Calculated properties

Compound; Theory; Remark; Result
pseudomorphic Re on monolayer WSe2; PBEsol; "the same calculation in r2SCAN+rVV10 missed its lab check on wetting; a form with a torn or sheared substrate is lower"; "incremental formation energy per atom of layer 1 vs. unstrained bulk metal (negative values indicate wetting) 4.81 eV; energy per atom to add ML 2, referenced to strain-free bulk metal -0.90 eV; formation energy of the first monolayer per unit area, from the bulk metal and the bare substrate 8.31 J m-2; energy released per atom on forming the first monolayer from free gas-phase atoms (positive if exothermic) 3.98 eV"
epitaxial Ru film lattice-matched in plane to the bare TiN(100) substrate; r²SCAN+rVV10; this method missed its lab check on wetting; "incremental formation energy per atom of layer 1 vs. unstrained bulk metal (negative values indicate wetting) 1.67 eV; energy per atom to add ML 2, referenced to strain-free bulk metal 0.03 eV; energy per atom to add ML 3, referenced to strain-free bulk metal 0.48 eV; formation energy of the first monolayer per unit area, from the bulk metal and the bare substrate 3.00 J m-2; energy released per atom on forming the first monolayer from free gas-phase atoms (positive if exothermic) 5.00 eV"
pseudomorphic V on monolayer MoS2; PBEsol; the same calculation in r2SCAN+rVV10 missed its lab check on wetting; "incremental formation energy per atom of layer 1 vs. unstrained bulk metal (negative values indicate wetting) 1.48 eV; energy per atom to add ML 2, referenced to strain-free bulk metal 0.39 eV; energy per atom to add ML 3, referenced to strain-free bulk metal 0.45 eV; formation energy of the first monolayer per unit area, from the bulk metal and the bare substrate 2.77 J m-2"
pseudomorphic Al on Ag(111); RPBE; the same calculation in r2SCAN+rVV10 missed its lab check on wetting; "incremental formation energy per atom of layer 1 vs. unstrained bulk metal (negative values indicate wetting) 0.07 eV; energy per atom to add ML 2, referenced to strain-free bulk metal -0.05 eV; energy per atom to add ML 3, referenced to strain-free bulk metal 0.02 eV; formation energy of the first monolayer per unit area, from the bulk metal and the bare substrate 0.14 J m-2; energy released per atom on forming the first monolayer from free gas-phase atoms (positive if exothermic) 3.09 eV; ΔE_bury per atom (first ML beneath one substrate layer) -0.16 eV"
Ni(100) substrate with a pseudomorphic Os coating; r²SCAN+rVV10; this method missed its lab check on wetting; "incremental formation energy per atom of layer 1 vs. unstrained bulk metal (negative values indicate wetting) 1.00 eV; energy per atom to add ML 2, referenced to strain-free bulk metal 1.28 eV; energy per atom to add ML 3, referenced to strain-free bulk metal 0.88 eV; formation energy of the first monolayer per unit area, from the bulk metal and the bare substrate 2.67 J m-2; energy released per atom on forming the first monolayer from free gas-phase atoms (positive if exothermic) 7.56 eV"
Au(100) substrate with a pseudomorphic Ti coating; rev-vdW-DF2; the same calculation in r2SCAN+rVV10 missed its lab check on wetting; "incremental formation energy per atom of layer 1 vs. unstrained bulk metal (negative values indicate wetting) 0.23 eV; energy per atom to add ML 2, referenced to strain-free bulk metal -0.56 eV; energy per atom to add ML 3, referenced to strain-free bulk metal 0.11 eV; formation energy of the first monolayer per unit area, from the bulk metal and the bare substrate 0.43 J m-2; energy released per atom on forming the first monolayer from free gas-phase atoms (positive if exothermic) 5.16 eV; ΔE_bury per atom (first ML beneath one substrate layer) -1.35 eV"
Nb(100) substrate with a pseudomorphic Ru coating; rev-vdW-DF2; the same calculation in r2SCAN+rVV10 missed its lab check on wetting; "incremental formation energy per atom of layer 1 vs. unstrained bulk metal (negative values indicate wetting) -0.53 eV; energy per atom to add ML 2, referenced to strain-free bulk metal 0.89 eV; energy per atom to add ML 3, referenced to strain-free bulk metal 0.63 eV; formation energy of the first monolayer per unit area, from the bulk metal and the bare substrate -0.78 J m-2; energy released per atom on forming the first monolayer from free gas-phase atoms (positive if exothermic) 7.69 eV; ΔE_bury per atom (first ML beneath one substrate layer) 0.30 eV"
Pd(110) substrate with a pseudomorphic Ti coating; RPBE; "the same calculation in r2SCAN+rVV10 missed its lab check on wetting; the program warned about an electronic state; the slab's magnetism may be an artefact"; "incremental formation energy per atom of layer 1 vs. unstrained bulk metal (negative values indicate wetting) -0.94 eV; formation energy of the first monolayer per unit area, from the bulk metal and the bare substrate -1.34 J m-2; energy released per atom on forming the first monolayer from free gas-phase atoms (positive if exothermic) 5.75 eV; ΔE_bury per atom (first ML beneath one substrate layer) -0.89 eV"
pseudomorphic Au on Pt(100); RPBE; the same calculation in r2SCAN+rVV10 missed its lab check on wetting; "incremental formation energy per atom of layer 1 vs. unstrained bulk metal (negative values indicate wetting) -0.39 eV; energy per atom to add ML 2, referenced to strain-free bulk metal -0.03 eV; energy per atom to add ML 3, referenced to strain-free bulk metal 0.01 eV; formation energy of the first monolayer per unit area, from the bulk metal and the bare substrate -0.79 J m-2; energy released per atom on forming the first monolayer from free gas-phase atoms (positive if exothermic) 2.85 eV; ΔE_bury per atom (first ML beneath one substrate layer) 0.59 eV"
W(100) substrate with a pseudomorphic Cu coating; RPBE; the same calculation in r2SCAN+rVV10 missed its lab check on wetting; "incremental formation energy per atom of layer 1 vs. unstrained bulk metal (negative values indicate wetting) -0.56 eV; energy per atom to add ML 2, referenced to strain-free bulk metal -0.25 eV; energy per atom to add ML 3, referenced to strain-free bulk metal 0.18 eV; formation energy of the first monolayer per unit area, from the bulk metal and the bare substrate -0.88 J m-2; energy released per atom on forming the first monolayer from free gas-phase atoms (positive if exothermic) 3.60 eV; ΔE_bury per atom (first ML beneath one substrate layer) 1.67 eV"
pseudomorphic Ti on Zr(0001); RPBE; "the same calculation in r2SCAN+rVV10 missed its lab check on wetting; the slab's magnetism may be an artefact"; "incremental formation energy per atom of layer 1 vs. unstrained bulk metal (negative values indicate wetting) 0.24 eV; energy per atom to add ML 2, referenced to strain-free bulk metal 0.13 eV; formation energy of the first monolayer per unit area, from the bulk metal and the bare substrate 0.43 J m-2; energy released per atom on forming the first monolayer from free gas-phase atoms (positive if exothermic) 4.57 eV; ΔE_bury per atom (first ML beneath one substrate layer) -0.12 eV"
epitaxial Mo film lattice-matched in plane to the bare TaC(100) substrate; r²SCAN+rVV10; this method missed its lab check on wetting; "incremental formation energy per atom of layer 1 vs. unstrained bulk metal (negative values indicate wetting) 1.45 eV; energy per atom to add ML 2, referenced to strain-free bulk metal -0.47 eV; energy per atom to add ML 3, referenced to strain-free bulk metal 0.24 eV; formation energy of the first monolayer per unit area, from the bulk metal and the bare substrate 2.35 J m-2; energy released per atom on forming the first monolayer from free gas-phase atoms (positive if exothermic) 4.54 eV"